Compound; Space group; Method; Remark; Result
Mg6Ir2Pt; P-3m1; DFT-r2SCAN; -; "reflectivity at 450 nm 48 %; reflectivity at 550 nm 52 %; reflectivity at 633 nm 59 %; reflectivity at 650 nm 59 %"
RbCdP; P63/mmc; r²SCAN+rVV10; -; formation energy per atom -0.45 eV per atom
Nb3Ir2Pt; P4/mmm, No. 123; DFT-r2SCAN; -; ρλ along the worst axis 8.82 ×10⁻¹⁶ Ω m²
Ba3SrRe2N6; P-3m1; DFT-r2SCAN; -; formation energy per atom -0.95 eV per atom
ordered SrPt2In0.5Ga1.5; P-4m2, No. 115; DFT-r2SCAN; -; "main component Vzz of the EFG tensor at Sr 2.05 ×10²¹ V/m²; (Vxx − Vyy)/Vzz at the Sr site 0.03; magnitude of the Sr quadrupole coupling constant 15.1 MHz; max. NQR freq. (Sr) 2.52 MHz; main component Vzz of the EFG tensor at In -2.33 ×10²¹ V/m²; (Vxx − Vyy)/Vzz at the In site 0.00"
Co3GaGe2; P6/mmm, No. 191; DFT-r2SCAN; metallic, and in good metals electrons carry most of the heat; "bulk-to-shear modulus ratio 1.62; longitudinal wave speed cL 5.80 km s⁻¹; S-wave velocity VS 3.38 km s⁻¹; Debye-averaged speed of sound 3.75 km s⁻¹; θD 466 K; κ_min 1.2 W/m·K"
K2CaP2O7; P21/c, No. 14; r²SCAN shifted to the HSE06 gap; -; "refractive index along c* at a wavelength of 589 nm 1.56; refractive index for 589 nm light polarised parallel to the b-axis 1.58; refractive index na at 589 nm 1.58"
dipotassium tetrafluoroberyllate; Pnma, No. 62; r²SCAN shifted to the HSE06 gap; -; "long-wavelength refractive index 1.39; high-frequency relative permittivity 1.92; n at 589 nm 1.39; birefringence in the long-wavelength limit 0.005; optical birefringence at 589 nm 0.005; reciprocal dispersive power 130"
C11H8N4; P21/m, No. 11; r²SCAN+SOC; -; "valence-band spin-splitting energy 0.00 meV; coefficient α of the SOC-induced valence-band spin splitting 0.00 eV Å; spin splitting of the conduction band 0.00 meV; spin-splitting coefficient α for conduction electrons 0.00 eV Å"
K2CuP; Cmcm, No. 63; r²SCAN+rVV10; -; conduction-band effective mass 0.41 m0
EuMg(CO3)2; R-3, No. 148; DFT-HSE06; -; calculated VBM–CBM gap 3.33 eV
Mg3PtBi; P21/m, No. 11; DFT-r2SCAN; -; ρλ along the worst axis 64.3 ×10⁻¹⁶ Ω m²
Ho3Co2Ge3; Cmcm, No. 63; DFT-r2SCAN; -; bulk modulus 103 GPa
LuFe4Ge2; P42/mnm, No. 136; DFT-r2SCAN; -; "partial DOS of Lu 5d states at EF per eV and Lu atom 0.36; partial DOS of Lu 4f states at EF per eV and Lu atom 0.003; partial DOS of Fe 3d states at EF per eV and Fe atom 0.55; partial DOS of Ge 4s states at EF per eV and Ge atom 0.021; partial DOS of Ge 4p states at EF per eV and Ge atom 0.31"
Cd2UOsO8; Cmmm, No. 65; DFT-r2SCAN; -; "energy above the ground-state hull 45 meV/atom; cohesive energy 5.08 eV per atom; ρ_calc 8.07 g cm⁻³; E_form (SOC) -1.900 eV per atom"
Li4O(CO3); Cm, No. 8; DFT-r2SCAN; -; effective mass of holes in the c direction 0.97 m0
La4N2TeSe2; C2/m; r²SCAN+rVV10; -; "elastic tensor component C44 24.9 GPa; elastic tensor component C55 25.7 GPa; elastic tensor component C66 32.8 GPa; elastic tensor component C15 -5.2 GPa; elastic tensor component C25 -3.6 GPa; elastic tensor component C35 8.2 GPa"
LaSc4Pd5; P4/mmm, No. 123; DFT-r2SCAN; -; "distance between the nearest scandium and palladium atoms 2.77 Å; distance between the nearest lanthanum and palladium atoms 3.24 Å"
YTi2Pt9; P4/mmm, No. 123; DFT-r2SCAN; -; "main component Vzz of the EFG tensor at Y 1.21 ×10²¹ V/m²; (Vxx − Vyy)/Vzz at the Y site 0.00; main component Vzz of the EFG tensor at Ti -0.56 ×10²¹ V/m²; (Vxx − Vyy)/Vzz at the Ti site 0.00; magnitude of the Ti quadrupole coupling constant 3.33 MHz; max. NQR freq. (Ti) 0.714 MHz"
SrIrPdGe2; I-4m2, No. 119; DFT-r2SCAN; -; "average Bader charge of Sr 1.42 e; average Bader charge of Ir -0.93 e; average Bader charge of Pd -0.48 e; average Bader charge of Ge 0.00 e"
InSnBr2F; P21/m; r²SCAN+rVV10 shifted to the HSE06 gap; -; "n (λ = 589 nm, E nearly ⊥ ab) 2.27; refractive index at 589 nm in a direction 8° from the a axis 2.60; refractive index for 589 nm light polarised parallel to the b-axis 2.72"
HfZn2Ga; P4/mmm, No. 123; DFT-r2SCAN; -; mean interband ε″ (800–2500 nm) 18
EuLu2F8; C2/m; DFT-r2SCAN; -; "energy above the ground-state hull 6 meV/atom; cohesive energy 5.94 eV per atom; ρ_calc 7.75 g cm⁻³"
Ba3PdAg; Cmcm, No. 63; DFT-r2SCAN; -; cell volume per atom 40.6 A^3/atom
Hf4AuPN2; P-6m2, No. 187; DFT-r2SCAN; -; "reflectivity at 450 nm 43 %; reflectivity at 550 nm 57 %; reflectivity at 633 nm 59 %; reflectivity at 650 nm 59 %"
Sc4MgNi5; P4/mmm, No. 123; DFT-r2SCAN; -; "plasma frequency ωp 5.25 eV; r.m.s. Fermi speed 5.38 ×10⁵ m/s; ρ0λ product 9.96 ×10⁻¹⁶ Ω m²; minimum plasma frequency 4.79 eV; plasma frequency along the direction where it is highest 5.46 eV; resistivity–mean free path product along the best axis 9.13 ×10⁻¹⁶ Ω m²"
Mn3Sn(PO4)6; P1, No. 1; r²SCAN+U; -; "hole effective mass along [101] 18 m0; hole effective mass mh* at 17° from the b* axis 38 m0"
RbLi2AsSe4; I-42m, No. 121; r²SCAN+rVV10 shifted to the HSE06 gap; -; "refractive index perpendicular to the c axis at 589 nm 2.45; refractive index along the c axis at 589 nm 2.39"
Sr2NiPtIn4; Amm2, No. 38; DFT-r2SCAN; -; "n(In 5p) per atom summed over filled states 2.4; indium 5p band centre (filled states only, Fermi level at zero) -2.64 eV"
K2PaCl4F2; C2/m, No. 12; r²SCAN+rVV10; -; "average Bader charge of K 0.89 e; average Bader charge of Pa 2.64 e; average Bader charge of Cl -0.73 e; average Bader charge of F -0.74 e"
W5Cr; Cmmm, No. 65; DFT-r2SCAN; -; "imaginary part of the dielectric constant due to interband transitions at 3 eV 21; imaginary part of the dielectric constant due to interband transitions at 5 eV 22"
InGa2Sn3; Pn-3m; DFT-r2SCAN; -; "lightness (L*) 90; a* 2; CIELAB b* 3; CIE 1976 a,b chroma 3"